When a freestanding HfO₂ membrane with (211) faces and 5 cation layers, derived from the antipolar orthorhombic Pbca polymorph (indexed on a 10.0 × 5.2 × 5.0 Å cell, bare) is calculated with r²SCAN on r²SCAN+rVV10 geometries (remark: not checked against measurements), the surface energy (mean of both faces) is 1.4 J/m², the energy relative to the bulk monoclinic (P21/c) phase is 428.4 meV per cation, the energy of the crystal that it was cut from relative to the bulk monoclinic (P21/c) phase is 44.1 meV per cation and the magnitude of the difference between its faces' vacuum levels is 0.00 eV.
When a free-standing (-111) film of 5 cation layers cut from monoclinic (P21/c) Hf0.5Zr0.5O2 (Hf and Zr in alternate planes, 1×2 cell, bare) is calculated with r²SCAN on r²SCAN+rVV10 geometries (remark: not checked against measurements), the surface energy (mean of both faces) is 1.2 J/m², the energy relative to the bulk monoclinic (P21/c) phase is 328.3 meV per cation and the magnitude of the difference between its faces' vacuum levels is 0.00 eV.
We ran PBEsol on r²SCAN+rVV10 geometries on a free-standing (010) film of 6 cation layers cut from polar orthorhombic (Pca21) ZrO2 (polar axis c, at -3% biaxial strain, bare) (remark: not checked against measurements) and found that its surface energy (mean of both faces, relative to the equally strained crystal) is 1.8 J/m², its energy relative to the bulk monoclinic (P21/c) phase without strain is 586.6 meV per cation, its energy of the equally strained crystal that it was cut from relative to the bulk monoclinic (P21/c) phase without strain is 113.4 meV per cation and its magnitude of the difference between its faces' vacuum levels is 0.03 eV.